Computed values

## Bi<sub>3</sub>O<sub>2</sub>Pb<sub>7</sub> (I4/mmm)
PBEsol results
theoretical energy band gap: 0.00 eV